Simulation summary

| Formula | System | Method | Remark | Result |
|---|---|---|---|---|
| amorphous SiBCN with 8% H (modelled as Si28B24N54C8H10) | reaction Si-C + HF → Si-F + H-C of one molecule with one Si-C bond, at one 1.9 Å bond picked as typical, with the attacked Si bonded to 3 N and 1 C, and the leaving C to 2 B and 2 Si at angles of 99°, 107° and 119° to the bond | r²SCAN+rVV10 | this method missed its lab check on reaction energies; the glass is a bond-switching model; other bonds change too; this glass's gap and easiest reactions may be those of defects; the molecule splits at another bond first | reaction free energy ΔG (T = 25 °C, p = 1 bar for each gas) 0.32 eV; reaction free energy ΔG (T = 400 °C, p = 1 bar for each gas) 0.93 eV; reaction free energy ΔG (T = 900 °C, p = 1 bar for each gas) 1.73 eV |
| OSG (SiCOH) with a Si-CH2-Si to Si-O-Si ratio of 1:3 (Si32C16O48H32 cell) | reaction Si-O + H2O → Si-OH + H-O of one molecule with one Si-O bond, at one 1.63 Å bond picked for a low transition state, with the attacked Si bonded to 3 O and 1 C, and the leaving O to 2 Si at an angle of 138° to the bond | r²SCAN+rVV10 | this method missed its lab check on reaction energies; the glass is a bond-switching model | reaction free energy ΔG (T = 25 °C, p = 1 bar for each gas) 0.29 eV; reaction free energy ΔG (T = 400 °C, p = 1 bar for each gas) 0.91 eV; reaction free energy ΔG (T = 900 °C, p = 1 bar for each gas) 1.70 eV |
| Si36F8O68 model of FSG (SiOF) containing 7 atom % F | reaction Si-F + HCl → Si-Cl + HF of one molecule with one Si-F bond, at one 1.58 Å bond picked for a low transition state, with the attacked Si bonded to F at 1.58, O at 1.61, O at 1.61 and O at 1.61 Å, and the leaving F to 1 Si | r²SCAN+rVV10 | this method missed its lab check on reaction energies; the glass is a bond-switching model | Gibbs free energy of reaction at 25 °C with the byproduct released to the gas phase and each gas at 1 bar 0.52 eV; Gibbs free energy of reaction at 400 °C with the byproduct released to the gas phase and each gas at 1 bar 0.52 eV; Gibbs free energy of reaction at 900 °C with the byproduct released to the gas phase and each gas at 1 bar 0.52 eV |
| a-Zr2Al2O7 | reaction Zr-O + H2O → Zr-OH + H-O of one molecule with one Zr-O bond, at one 1.97 Å bond picked for a low product, with the attacked Zr bonded to 6 O, and the leaving O to 3 Zr at angles of 104° and 146° to the bond | r²SCAN+rVV10 | this method missed its lab check on reaction energies; a learned potential made the glass; other bonds change too; the search is unsure in glasses with a metal; the molecule splits at another bond first; the attacked bond doesn't fully break | reaction free energy ΔG (T = 25 °C, p = 1 bar for each gas) -0.38 eV; reaction free energy ΔG (T = 400 °C, p = 1 bar for each gas) 0.30 eV; reaction free energy ΔG (T = 900 °C, p = 1 bar for each gas) 1.18 eV |
| a-SiN:H with 20 at.% H (Si44N62H26 model) | reaction Si-H + H2O → Si-OH + H2 of one molecule with one Si-H bond, at one 1.48 Å bond picked as typical, with the attacked Si bonded to H at 1.48, N at 1.73, N at 1.74 and N at 1.81 Å, and the leaving H to 1 Si | r²SCAN+rVV10 | this method missed its lab check on reaction energies; the glass is a bond-switching model | Gibbs free energy of reaction at 25 °C with the byproduct released to the gas phase and each gas at 1 bar -1.09 eV; Gibbs free energy of reaction at 400 °C with the byproduct released to the gas phase and each gas at 1 bar -0.96 eV; Gibbs free energy of reaction at 900 °C with the byproduct released to the gas phase and each gas at 1 bar -0.84 eV |
| amorphous silicon oxycarbide with 9% C and no H (modelled as Si42C10O64) | reaction Si-C + HF → Si-F + H-C of one molecule with one Si-C bond, at one 1.98 Å bond picked for a low product, with the attacked Si bonded to 3 O and 1 C, and the leaving C to 4 Si at angles of 108°, 108° and 120° to the bond | r²SCAN+rVV10 | this method missed its lab check on reaction energies; the glass is a bond-switching model | reaction free energy ΔG (T = 25 °C, p = 1 bar for each gas) -2.05 eV; reaction free energy ΔG (T = 400 °C, p = 1 bar for each gas) -1.44 eV; reaction free energy ΔG (T = 900 °C, p = 1 bar for each gas) -0.63 eV |
| SiOCN (amorphous, 11 at% H, model formula Si40O40N18C10H14) | reaction Si-C + H2O → Si-OH + H-C of one molecule with one Si-C bond, at one 1.98 Å bond picked for a low transition state and for a low product, with the attacked Si bonded to 2 O, 1 N and 1 C, and the leaving C to 2 H and 2 Si at angles of 97°, 109° and 140° to the bond | r²SCAN+rVV10 | this method missed its lab check on reaction energies; the glass is a bond-switching model | reaction free energy ΔG (T = 25 °C, p = 1 bar for each gas) -2.52 eV; reaction free energy ΔG (T = 400 °C, p = 1 bar for each gas) -1.92 eV; reaction free energy ΔG (T = 900 °C, p = 1 bar for each gas) -1.15 eV |
| organosilicate glass (SiCOH) with two methyl groups to three Si (modelled as Si27C18O45H54) | reaction Si-O + H2O → Si-OH + H-O of one molecule with one Si-O bond, at one 1.61 Å bond picked as typical, with the attacked Si bonded to 4 O, and the leaving O to 2 Si at an angle of 145° to the bond | r²SCAN+rVV10 | this method missed its lab check on reaction energies; the glass is a bond-switching model | reaction free energy ΔG (T = 25 °C, p = 1 bar for each gas) 0.58 eV; reaction free energy ΔG (T = 400 °C, p = 1 bar for each gas) 1.19 eV; reaction free energy ΔG (T = 900 °C, p = 1 bar for each gas) 1.95 eV |
| amorphous HfO2 | reaction Hf-O + NH3 → Hf-NH2 + H-O of one molecule with one Hf-O bond, at one 2.2 Å bond picked as typical, with the attacked Hf bonded to 6 O, and the leaving O to 4 Hf at angles of 99°, 102° and 105° to the bond | r²SCAN+rVV10 | this method missed its lab check on reaction energies; a learned potential made the glass; other bonds change too; the search is unsure in glasses with a metal; the attacked bond doesn't fully break | reaction free energy ΔG (T = 25 °C, p = 1 bar for each gas) 2.44 eV; reaction free energy ΔG (T = 400 °C, p = 1 bar for each gas) 3.08 eV; reaction free energy ΔG (T = 900 °C, p = 1 bar for each gas) 3.88 eV |
| amorphous hydrogenated silicon carbonitride (a-SiCN:H) containing 39 at.% hydrogen (Si36N22C28H54 model) | reaction Si-CH3 + H2O → Si-OH + CH4 of one molecule with one Si-CH3 bond, at one 1.86 Å bond picked for a low transition state, with the attacked Si bonded to 3 N and 1 C, and the leaving C to 3 H and 1 Si at angles of 109°, 112° and 113° to the bond | r²SCAN+rVV10 | this method missed its lab check on reaction energies; the glass is a bond-switching model | Gibbs free energy of reaction at 25 °C with the byproduct released to the gas phase and each gas at 1 bar -1.16 eV; Gibbs free energy of reaction at 400 °C with the byproduct released to the gas phase and each gas at 1 bar -1.11 eV; Gibbs free energy of reaction at 900 °C with the byproduct released to the gas phase and each gas at 1 bar -1.05 eV |
| amorphous GeO2 | reaction Ge-O + HF → Ge-F + H-O of one molecule with one Ge-O bond, at one 1.76 Å bond picked as typical, with the attacked Ge bonded to O at 1.75, O at 1.76, O at 1.77 and O at 1.77 Å, and the leaving O to 2 Ge at an angle of 126° to the bond | r²SCAN+rVV10 | this method missed its lab check on reaction energies; a learned potential made the glass; the attacked bond doesn't fully break | reaction free energy ΔG (T = 25 °C, p = 1 bar for each gas) 0.28 eV; reaction free energy ΔG (T = 400 °C, p = 1 bar for each gas) 0.85 eV; reaction free energy ΔG (T = 900 °C, p = 1 bar for each gas) 1.58 eV |
| a-Si3N4 | reaction Si-N + NH3 → Si-NH2 + H-N of one molecule with one Si-N bond, at one 1.65 Å bond picked for a low transition state and for a low product, with the attacked Si bonded to 4 N, and the leaving N to 3 Si at angles of 118° and 132° to the bond | r²SCAN+rVV10 | this method missed its lab check on reaction energies; a learned potential made the glass; the attacked bond doesn't fully break | reaction free energy ΔG (T = 25 °C, p = 1 bar for each gas) 0.33 eV; reaction free energy ΔG (T = 400 °C, p = 1 bar for each gas) 0.99 eV; reaction free energy ΔG (T = 900 °C, p = 1 bar for each gas) 1.84 eV |
| a-Al3O3N | reaction Al-O + H2O → Al-OH + H-O of one molecule with one Al-O bond, at one 1.72 Å bond picked as typical, with the attacked Al bonded to 3 O and 1 N, and the leaving O to 3 Al at angles of 109° and 144° to the bond | r²SCAN+rVV10 | this method missed its lab check on reaction energies; a learned potential made the glass; other bonds change too; the search is unsure in glasses with a metal; the attacked bond doesn't fully break; includes a lasting rearrangement of the glass | reaction free energy ΔG (T = 25 °C, p = 1 bar for each gas) 1.48 eV; reaction free energy ΔG (T = 400 °C, p = 1 bar for each gas) 2.15 eV; reaction free energy ΔG (T = 900 °C, p = 1 bar for each gas) 3.00 eV |
| amorphous SiC:H with a hydrogen content of 42 at.% (simulation cell Si40C44H60) | reaction Si-CH3 + H2O → Si-OH + CH4 of one molecule with one Si-CH3 bond, at one 1.88 Å bond picked as typical, with the attacked Si bonded to 1 H and 3 C, and the leaving C to 3 H and 1 Si at angles of 109°, 111° and 115° to the bond | r²SCAN+rVV10 | this method missed its lab check on reaction energies; the glass is a bond-switching model | Gibbs free energy of reaction at 25 °C with the byproduct released to the gas phase and each gas at 1 bar -1.28 eV; Gibbs free energy of reaction at 400 °C with the byproduct released to the gas phase and each gas at 1 bar -1.24 eV; Gibbs free energy of reaction at 900 °C with the byproduct released to the gas phase and each gas at 1 bar -1.18 eV |
| Si28B6P4O75 glass (a borophosphosilicate with Si, B and P in the atomic proportions 14:3:2) | reaction B-O + H2O → B-OH + H-O of one molecule with one B-O bond, at one 1.36 Å bond picked for a low transition state, with the attacked B bonded to 3 O, and the leaving O to 1 B and 1 Si at an angle of 160° to the bond | r²SCAN+rVV10 | this method missed its lab check on reaction energies; the glass is a bond-switching model | reaction free energy ΔG (T = 25 °C, p = 1 bar for each gas) -0.18 eV; reaction free energy ΔG (T = 400 °C, p = 1 bar for each gas) 0.44 eV; reaction free energy ΔG (T = 900 °C, p = 1 bar for each gas) 1.24 eV |
| a-Al2O3 | reaction Al-O + NH3 → Al-NH2 + H-O of one molecule with one Al-O bond, at one 1.75 Å bond picked for a low product, with the attacked Al bonded to 4 O, and the leaving O to 2 Al at an angle of 141° to the bond | r²SCAN+rVV10 | this method missed its lab check on reaction energies; a learned potential made the glass; other bonds change too; the search is unsure in glasses with a metal; the molecule splits at another bond first; the attacked bond doesn't fully break | reaction free energy ΔG (T = 25 °C, p = 1 bar for each gas) 0.38 eV; reaction free energy ΔG (T = 400 °C, p = 1 bar for each gas) 1.05 eV; reaction free energy ΔG (T = 900 °C, p = 1 bar for each gas) 1.90 eV |
| amorphous SiO2 of low density | reaction Si-O + H2O → Si-OH + H-O of one molecule with one Si-O bond, at one 1.63 Å bond picked for a low transition state and for a low product, with the attacked Si bonded to 4 O, and the leaving O to 2 Si at an angle of 160° to the bond | r²SCAN+rVV10 | this method missed its lab check on reaction energies; the glass is a bond-switching model | reaction free energy ΔG (T = 25 °C, p = 1 bar for each gas) -0.07 eV; reaction free energy ΔG (T = 400 °C, p = 1 bar for each gas) 0.53 eV; reaction free energy ΔG (T = 900 °C, p = 1 bar for each gas) 1.29 eV |
| a-GeS2 | reaction Ge-S + H2O → Ge-OH + H-S of one molecule with one Ge-S bond, at one 2.14 Å bond picked for a low transition state and for a low product, with the attacked Ge bonded to 3 S, and the leaving S to 2 Ge at an angle of 100° to the bond | r²SCAN+rVV10 | this method missed its lab check on reaction energies; a learned potential made the glass; the attacked bond doesn't fully break | reaction free energy ΔG (T = 25 °C, p = 1 bar for each gas) -0.37 eV; reaction free energy ΔG (T = 400 °C, p = 1 bar for each gas) 0.21 eV; reaction free energy ΔG (T = 900 °C, p = 1 bar for each gas) 0.94 eV |
| amorphous Si4O5N2 | reaction Si-N + HF → Si-F + H-N of one molecule with one Si-N bond, at one 1.73 Å bond picked as typical, with the attacked Si bonded to 2 O and 2 N, and the leaving N to 3 Si at angles of 107° and 129° to the bond | r²SCAN+rVV10 | this method missed its lab check on reaction energies; a learned potential made the glass; the attacked bond doesn't fully break | reaction free energy ΔG (T = 25 °C, p = 1 bar for each gas) 0.84 eV; reaction free energy ΔG (T = 400 °C, p = 1 bar for each gas) 1.44 eV; reaction free energy ΔG (T = 900 °C, p = 1 bar for each gas) 2.22 eV |
| borosilicate glass with four B to 15 Si (modelled as Si30B8O72) | reaction B-O + NH3 → B-NH2 + H-O of one molecule with one B-O bond, at one 1.37 Å bond picked for a low transition state, with the attacked B bonded to 3 O, and the leaving O to 1 B and 1 Si at an angle of 124° to the bond | r²SCAN+rVV10 | this method missed its lab check on reaction energies; the glass is a bond-switching model | reaction free energy ΔG (T = 25 °C, p = 1 bar for each gas) 0.09 eV; reaction free energy ΔG (T = 400 °C, p = 1 bar for each gas) 0.69 eV; reaction free energy ΔG (T = 900 °C, p = 1 bar for each gas) 1.44 eV |
| amorphous Y2O3 | reaction Y-O + H2O → Y-OH + H-O of one molecule with one Y-O bond, at one 3.91 Å bond picked for a low transition state, with the attacked Y bonded to 5 O, and the leaving O to 3 Y at angles of 81°, 89° and 136° to the bond | r²SCAN+rVV10 | this method missed its lab check on reaction energies; a learned potential made the glass; other bonds change too; the search is unsure in glasses with a metal; the molecule falls apart with no barrier; the attacked bond doesn't fully break; counted from a lower form of the glass | reaction free energy ΔG (T = 25 °C, p = 1 bar for each gas) -0.75 eV; reaction free energy ΔG (T = 400 °C, p = 1 bar for each gas) -0.11 eV; reaction free energy ΔG (T = 900 °C, p = 1 bar for each gas) 0.71 eV |
| a-HfSiO4 | reaction Si-O + H2 → Si-H + H-O of one molecule with one Si-O bond, at one 1.65 Å bond picked as typical, with the attacked Si bonded to 4 O, and the leaving O to 1 Si and 2 Hf at angles of 95° and 127° to the bond | r²SCAN+rVV10 | this method missed its lab check on reaction energies; a learned potential made the glass; other bonds change too; the search is unsure in glasses with a metal | reaction free energy ΔG (T = 25 °C, p = 1 bar for each gas) 1.99 eV; reaction free energy ΔG (T = 400 °C, p = 1 bar for each gas) 2.48 eV; reaction free energy ΔG (T = 900 °C, p = 1 bar for each gas) 3.15 eV |
| organosilicate glass (SiCOH) with one methyl group to each Si (modelled as Si22C22O33H66) | reaction Si-CH3 + NH3 → Si-NH2 + CH4 of one molecule with one Si-CH3 bond, at one 1.84 Å bond picked for a low product, with the attacked Si bonded to 3 O and 1 C, and the leaving C to 3 H and 1 Si at angles of 110°, 112° and 112° to the bond | r²SCAN+rVV10 | this method missed its lab check on reaction energies; the glass is a bond-switching model | Gibbs free energy of reaction at 25 °C with the byproduct released to the gas phase and each gas at 1 bar -0.77 eV; Gibbs free energy of reaction at 400 °C with the byproduct released to the gas phase and each gas at 1 bar -0.73 eV; Gibbs free energy of reaction at 900 °C with the byproduct released to the gas phase and each gas at 1 bar -0.67 eV |
| amorphous SiO2 with one OH group per six Si atoms (Si36O75H6 model) | reaction Si-O + HCl → Si-Cl + H-O of one molecule with one Si-O bond, at one 1.6 Å bond picked as typical, with the attacked Si bonded to 4 O, and the leaving O to 2 Si at an angle of 150° to the bond | r²SCAN+rVV10 | this method missed its lab check on reaction energies; the glass is a bond-switching model | reaction free energy ΔG (T = 25 °C, p = 1 bar for each gas) 1.03 eV; reaction free energy ΔG (T = 400 °C, p = 1 bar for each gas) 1.60 eV; reaction free energy ΔG (T = 900 °C, p = 1 bar for each gas) 2.32 eV |